DFT results

Task: estimate the PET-MAD-S 1.6 (machine-learned potential) result for HfPd4Au4 (I4/mmm).
Answer: volume per atom 17 Å^3/atom

Task: estimate the DFT-PBEsol result for Ba4SbAsH2 (Imma).
Answer: directionally averaged hole effective mass (harmonic mean) 0.302 m_0 and mixing energy relative to Ba2SbH and Ba2AsH in the P4/nmm structure 8.435 meV per atom

Task: estimate the r2SCAN-L result for a neutral Cu-on-Ag antisite in Sc4AgCu2Al (R-3m) (32-atom cell, from the pure elements) (remark: doubtful: it includes the strain energy of another functional's geometry).
Answer: formation energy E_f -0.2 eV

Q: What does DFT-r2SCAN give for neutral antisite lithium on the calcium sublattice in LiCaCl3 (R3c) (40-atom cell, chemical potentials of the pure elements)?
A: The formation energy E_f is 5.4 eV.

Task: estimate the DFT-PBEsol result for BaAl4 (I4/mmm) ((001) biaxial strain, ε∥ = -1.5%).
Answer: a-axis lattice constant 4.442 Å and lattice parameter c 11.37 Å
Experimentally, unstrained BaAl4 (BaAl4 type, I4/mmm) has a = 4.566 Å.

Task: estimate the DFT-HSE06 result for a (010)-oriented Cr4Ni surface (Fmmm) (3.9 Å thin film).
Answer: electronic DOS in a window of about ±0.2 eV centered on the Fermi energy 0.552 states/eV per atom

Q: What does HSE12s give for Si4C (I41/amd)?
A: The computed band gap Eg is 0.0 eV.
In experiments on Si0.8C0.2 (alloy, amorphous), the band gap is 2.0 eV (film, plasma-deposited from SiH4 and C2H4).

Task: estimate the DFT (LDA) result for a (110)-oriented YZrCo2 surface (P4/mmm) (4.5 Å thin film) (remark: doubtful: it includes the strain energy of another functional's geometry).
Answer: specific surface energy 1.4 J m-2

Task: estimate the DFT (LDA) result for Mo2IrCo (P4/mmm) (remark: doubtful: it includes the strain energy of another functional's geometry).
Answer: formation enthalpy -0.1 eV per atom

Task: estimate the DFT-PBEsol result for SrIr2In2 (P4/nmm).
Answer: volume per atom 22 Å^3/atom

Q: What does DD-r2SCANH give for HfSn3O8 (Cm)?
A: The computed width of the largest electronic gap close to EF is 5.630 eV and the computed E_LUMO − E_HOMO is 5.630 eV.

Task: estimate the TPSS result for a sheet of TeSe2 (R-3m) (1 layer).
Answer: electron affinity χ 5.0 eV

Task: estimate the DFT (LDA) result for a sheet of Sn2WMo2S10 (Cm) (2 layers).
Answer: electron affinity χ 5.6 eV

Q: What does HSE06+BSE give for the (100) surface of Cu2HfS3 (P21/m) (6.0 Å film)?
A: The Eb (lowest direct exciton) is 0.679 eV.

Q: What does HSEsol give for TiAuIn2 (P4/mmm)?
A: The electronic DOS in a window of about ±0.4 eV centered on the Fermi energy is 0.450 states/eV per atom.

Q: What does MACE-MPA-0 (machine-learned potential) give for oxygen incorporated on the phosphorus sublattice in In5P2AsSb2 (Cm) (1-in-6 replacement)?
A: The ΔE_sub is -1.2 eV.